Computed values

## tetragonal Ga2AlAs3 [I-4m2]
PET-OMAD-S (machine-learned potential) results
elastic Debye temperature: 324.4 K

## tetragonal Sr5Pb3 [I4/mmm]
PBE results
elastic Debye temperature: 148.1 K

## AuGa2 [Fm-3m]
r2SCAN results
elastic Debye temperature: 173.1 K
observed: Debye temperature = 196 K (fluorite)

## hexagonal SiSn [P-6m2], -1.6% isotropic strain within the (0001) plane
PBEsol results
elastic Debye temperature: 309.4 K

## wurtzite ZnTe [P63mc], pressure: 4.5 GPa
PBEsol results
elastic Debye temperature: 220.1 K
observed: ZnTe (F-43m) at ambient pressure: Debye temperature = 222 K